intermetallic Y3MgIn (Cmcm); r²SCAN; cell volume per atom 28 Å3/atom
potassium thallium indium fluoride (KTl2In3F12) (R-3m); r²SCAN; formation energy from the elements -2.7 eV per atom